Calculated properties

Task: estimate the GFN1-xTB (tight binding) result for Ge3Si13 (space group #6) (+1.5% biaxial strain in the (001) plane).
Answer: electron effective mass 0.33 m_e